one V atom on free-standing monolayer 1T-HfS2 with one S vacancy in the upper face, where it lands from above; r2SCAN+rVV10 (remark: the spin state depends on the k-mesh); Hirshfeld moment on V 2.66 μB; total spin magnetic moment 1 μB
single V adatom on a free-standing pristine 1T-ZrS2 monolayer, at its adsorption site; r2SCAN+rVV10 (remark: the spin state depends on the k-mesh); Hirshfeld moment on V 2.15 μB; total spin magnetic moment 1 μB